According to harmonic transition-state theory on optB88-vdW//rev-vdW-DF2, the reaction Rh(Me-amd)(CO)2* → Rh(Me-amd)(CO)* + CO* on Rh(111) precovered with 10.2 Si per nm² (1.57 nm² cell, Me-amd: N,N'-dimethylacetamidinate) (remark: the same calculation in rev-vdW-DF2 missed its lab check on clean surfaces' barriers; the surface itself rearranges; the barrier may be too high, as the path starts above the reactants' lowest state; may be too fast, as any rise to the separated fragments isn't counted) has a log10 k_fwd (s⁻¹) at 200 °C of 2.7, a log10 k_fwd (s⁻¹) at 300 °C of 4.4 and a log10 k_fwd (s⁻¹) at 400 °C of 5.7. According to harmonic transition-state theory on rev-vdW-DF2, the loss of one H atom from adsorbed SiH(CH3)3 to the Ru(0001) surface, leaving Si(CH3)3* and H*, at an oxygen precoverage of 9.8 atoms per nm² (surface cell area 1.02 nm²) (remark: this method missed its lab check on clean surfaces' barriers; may be too fast, as any rise to the separated fragments isn't counted) has a log10 k_fwd (s⁻¹) at 200 °C of 9.4, a log10 k_fwd (s⁻¹) at 300 °C of 9.9 and a log10 k_fwd (s⁻¹) at 400 °C of 10.2. At the harmonic transition-state theory on optB88-vdW//rev-vdW-DF2 level, N2H4* dissociation to NH2NH* and H* on the Mo(321) surface at a Cp precoverage of 2.4 nm⁻² (surface cell area 1.67 nm²) (remark: the same calculation in rev-vdW-DF2 missed its lab check on clean surfaces' barriers; the layer has a lower arrangement that the search missed) shows a log10 k_fwd (s⁻¹) at 200 °C of 9.8, a log10 k_fwd (s⁻¹) at 300 °C of 10.4, a log10 k_fwd (s⁻¹) at 400 °C of 10.8 and a common logarithm of the rate constant of the back reaction in s⁻¹ per site, at 300 °C and unit coverages of 2.3. At the harmonic transition-state theory on RPBE//rev-vdW-DF2 level, the reaction MeCpH* → (MeCp)* + H* on the Ir(100) surface (MeCpH: 1-methylcyclopentadiene) shows a log10 k_fwd (s⁻¹) at 200 °C of 10.7, a log10 k_fwd (s⁻¹) at 300 °C of 11.3, a log10 k_fwd (s⁻¹) at 400 °C of 11.6, a common logarithm of the rate constant of the back reaction in s⁻¹ per site, at 300 °C and unit coverages of 3.9 and a reactive sticking coefficient at 300 °C (log10) of 0.0.